{"compound": "ScPd7Ga2", "space_group": "I4/mmm", "method": "MGGAC", "density of states within about 0.4 eV of the Fermi level [states/eV per atom]": 0.210}
{"compound": "IrPtSi", "space_group": "F-43m", "system": "Si-site Bi (Bi_Si), 1/8 substitution", "method": "r2SCAN+SOC", "density of states within about 0.4 eV of the Fermi level [states/eV per atom]": 0.318}
{"compound": "NbWMoCo5", "space_group": "Amm2", "system": "neutral vacancy on the W sublattice (V_W), supercell size: 32 atoms", "method": "DFT (LDA)", "density of states within about 0.4 eV of the Fermi level [states/eV per atom]": 1.298, "spin polarisation near the Fermi level [%]": -3.56, "net spin moment of the cell [μB]": 4.195, "largest spin moment on one atom [μB]": 0.687}
{"compound": "Mg2PdAu8", "space_group": "C2/m", "method": "hybrid DFT (HSE06)", "density of states within about 0.4 eV of the Fermi level [states/eV per atom]": 0.229}
{"compound": "NbAu2", "space_group": "P6/mmm", "method": "MS-PBEl", "density of states within about 0.4 eV of the Fermi level [states/eV per atom]": 0.349}
{"compound": "Hf4Ti3C2N5", "space_group": "R3m", "method": "DFT (r2SCAN)", "density of states within about 0.4 eV of the Fermi level [states/eV per atom]": 0.302}
{"compound": "Ca2NiAgC", "space_group": "P4/mmm", "system": "neutral vacancy on the Ca sublattice (V_Ca), supercell size: 30 atoms", "method": "hybrid DFT (HSE06)", "density of states within about 0.4 eV of the Fermi level [states/eV per atom]": 0.284}
{"compound": "InB5P3As3", "space_group": "Cm", "system": "neutral In-on-As antisite defect (In_As) (next to 2 B), supercell size: 36 atoms", "method": "hybrid DFT (HSE06)", "density of states within about 0.4 eV of the Fermi level [states/eV per atom]": 0.008}
{"compound": "Ir3Ni5", "space_group": "Cmmm", "system": "neutral vacancy on the Ni sublattice (V_Ni) (site 2 of 3), supercell size: 32 atoms", "method": "DFT (r2SCAN)", "density of states within about 0.4 eV of the Fermi level [states/eV per atom]": 1.420}
{"compound": "AuCu2Sn3", "space_group": "R-3", "method": "HSEsol", "density of states within about 0.4 eV of the Fermi level [states/eV per atom]": 0.278}
{"compound": "BaLa3Ag4", "space_group": "P4/mmm", "system": "neutral vacancy on the Ag sublattice (V_Ag), supercell size: 32 atoms", "method": "hybrid DFT (HSE06)", "density of states within about 0.4 eV of the Fermi level [states/eV per atom]": 0.771}
{"compound": "HfZr4TiSi4", "space_group": "P4/m", "method": "DFT (LDA)", "density of states within about 0.4 eV of the Fermi level [states/eV per atom]": 0.793}
{"compound": "Ce4B3C5", "space_group": "Pmm2", "method": "optB86b-vdW", "density of states within about 0.4 eV of the Fermi level [states/eV per atom]": 0.873}
{"compound": "Ca3Cu2O4Br2", "space_group": "I4/mmm", "system": "neutral vacancy on the Ca sublattice (V_Ca) (8-fold site), supercell size: 33 atoms", "method": "HSE06+D3(BJ)", "density of states within about 0.4 eV of the Fermi level [states/eV per atom]": 0.142}
{"compound": "Ba5Rh2Au", "space_group": "Fmmm", "method": "DFT-PBEsol", "density of states within about 0.4 eV of the Fermi level [states/eV per atom]": 0.656}
{"compound": "Na3B20", "space_group": "P2/m", "system": "B-site C (C_B) (site 2 of 6), 1/40 substitution", "method": "hybrid DFT (HSE06)", "density of states within about 0.4 eV of the Fermi level [states/eV per atom]": 0.032}
{"compound": "Nb2Pt9Al", "space_group": "P4/mmm", "system": "neutral vacancy on the Pt sublattice (V_Pt) (site 3 of 4), supercell size: 24 atoms", "method": "DFT-PBEsol", "remark": "doubtful: the average over energy may be far from the value at the Fermi level itself, and can even change the other way", "density of states within about 0.4 eV of the Fermi level [states/eV per atom]": 0.678}
{"compound": "Zr3Ge", "space_group": "I-4", "system": "Nb substituting for Zr (13-fold site), 8.33% Nb", "method": "DFT-PBEsol", "density of states within about 0.4 eV of the Fermi level [states/eV per atom]": 0.938}
{"compound": "Nb2NiAl3", "space_group": "P63/mmc", "system": "neutral Al-on-Nb antisite, 36-atom cell", "method": "BEEF-vdW", "density of states within about 0.4 eV of the Fermi level [states/eV per atom]": 0.531}
{"compound": "Y2RuIr3Si4", "space_group": "C222", "system": "Sb substituting for Si (site 2 of 3), 1 in 12", "method": "DFT (r2SCAN)", "density of states within about 0.4 eV of the Fermi level [states/eV per atom]": 0.431}
{"compound": "L12 Pt3Sn", "system": "Sn-site Cu (Cu_Sn), 1/8 substitution", "method": "DFT-PBEsol", "density of states within about 0.4 eV of the Fermi level [states/eV per atom]": 0.509}
{"compound": "dicalcium cuprate", "space_group": "Immm", "system": "Cu-site Zn (Zn_Cu), 1/5 substitution", "method": "hybrid DFT (HSE06)", "density of states within about 0.4 eV of the Fermi level [states/eV per atom]": 0.065}
{"compound": "La2Y4LiAg5", "space_group": "I4/mmm", "method": "DFT (r2SCAN)", "density of states within about 0.4 eV of the Fermi level [states/eV per atom]": 0.833, "energy of mixing from LaY2Ag3 and LaY2Li3 in the P4/mmm structure [meV/atom]": -13.59}
{"compound": "Au2Cu2Sn", "space_group": "I4mm", "system": "Pd substituting for Au (10-fold site), 1 in 10", "method": "HSE12", "density of states within about 0.4 eV of the Fermi level [states/eV per atom]": 0.236}